1. AlCo2Cu2Ni [Imm2]: HSE06 magnetic moment 0.8 μB/atom
2. Ni3Zn [I4/mmm]: r2SCAN magnetic moment 0.3 μB/atom
3. Fe3GeO4 [I-42m], fixed Cu3GeO4 cell: r2SCAN+rVV10 magnetic moment 1.3 μB/atom
4. C16Co2F24Se8 [P-1], fixed C16Co2F24S8 cell: r2SCAN0 (remark: doubtful: the run may have ended in a false, metastable or unconverged electronic or spin state) magnetic moment 0.0 μB/atom